First-principles data

PBEsol gives Mn2GeMoO7 [Cm] (-1% biaxial strain in the (001) plane) a largest spin moment on one atom of 4.297 μB, an energy relative to the unstrained cell of 1.577 meV/atom and a mean in-plane stress, positive in tension of -1.670 GPa.

LDA gives MoReSn2Te8 [P3m1] (remark: doubtful) a largest spin moment on one atom of 0.000 μB.

PBE+U gives SrV2As2O10 [Fdd2, #43] a largest spin moment on one atom of 1.090 μB.

rev-vdW-DF2 gives manganese dichloride [C2/m, #12] (+1.5% [010]/[100] shear strain) a largest spin moment on one atom of 4.401 μB, an energy relative to the unstrained cell of 0.302 meV/atom and a shear stress of 0.288 GPa.

LDA+U predicts that sodium chromium disulfide [P-3m1, #164] has a largest spin moment on one atom of 2.958 μB. Experimentally, NaCrS2 (R-3m) has an ordered moment of 2.48 μB (for Cr, powder neutron diffraction).

r2SCAN gives Cs2LiCr3F12 [R-3m, #166] a largest spin moment on one atom of 2.860 μB.

HSEsol predicts that ZrV2SSe5 [P3m1, #156] has a largest spin moment on one atom of 1.394 μB.

LDA gives VSiO4 [I41md] a largest spin moment on one atom of 0.969 μB.

HSEsol predicts that VSn2S6 [P-3m1, #164] (under an applied pressure of 2 GPa) has a largest spin moment on one atom of 1.250 μB.

PBEsol predicts that CuInV2O6 [P4/mmm, #123] (remark: doubtful) has a largest spin moment on one atom of 0.231 μB.

r2SCAN gives Na6MnO4 [P63mc, #186] a largest spin moment on one atom of 3.766 μB.

PBE+U gives Ca2CoAs2O8 [C2/m] a largest spin moment on one atom of 2.720 μB.

PBE predicts that LaNdH6 [R-3m, #166] (uniaxial [11-20] strain of -3%) has a largest spin moment on one atom of 2.925 μB, an energy relative to the unstrained cell of 3.236 meV/atom and a uniaxial stress, positive in tension of -3.219 GPa.

HSEsol gives VMoSTe3 [P3m1, #156] (in the WMoSTe3 lattice) a largest spin moment on one atom of 1.406 μB.

PBE gives Mg3CoZn9Si5 [P-62m] a largest spin moment on one atom of 0.000 μB.

PBE+U predicts that Cs2RbCo3F9 [P63/mmc, #194] has a largest spin moment on one atom of 2.820 μB.